compound	space group	system	theory	ħω_p (Drude) [eV]
FeCo₅Ga₄	R3̄m	wavelength: 555, thickness: 200	r2SCAN, from the optical spectrum	3.60
La₃Sn₄	Cmcm	-	r2SCAN, from the optical spectrum	2.31
ZrSnTe	P4/nmm	-	r2SCAN, from the optical spectrum	2.29
Zr₂ZnAl₃	P6₃/mmc	-	r2SCAN+rVV10, from the optical spectrum	2.87
TbScAgGa₃	P3m1	-	r2SCAN, from the optical spectrum	2.53
Pr₅Bi₄Te	I4/m	-	r2SCAN, from the optical spectrum	3.05
Tm₆Ni₂Sn	Immm	wavelength: 633, thickness: 10	PBEsol, from the optical spectrum	1.72
K₂SnBi	Pbcm	wavelength: 633, thickness: 10	r2SCAN, from the optical spectrum	2.19
PbY₂O₂	I4/mmm	-	r2SCAN+rVV10, from the optical spectrum	4.99
MnGaAl	Amm2	-	r2SCAN, from the optical spectrum	3.18
Heusler Ru₂MnGa	Fm3̄m	-	r2SCAN, from the optical spectrum	2.97
Pr₂Cd₅	Ibam	-	r2SCAN, from the optical spectrum	2.67